YZrCu$_{2}$ (#38)
functional: PBEsol
magnetic moment: 0.00 μB per atom

Ho2ScHfRe6Os2 (P3m1)
functional: PBEsol
remark: 4f moments left out
magnetic moment: 0.00 μB per atom

BaTb$_{2}$O$_{4}$ (#12)
functional: r2SCAN
remark: 4f moments left out
magnetic moment: 0.00 μB per atom

Cs$_{6}$Li$_{5}$AlAs$_{2}$Te$_{2}$Se$_{2}$ (#49)
functional: r2SCAN+rVV10
magnetic moment: 0.00 μB per atom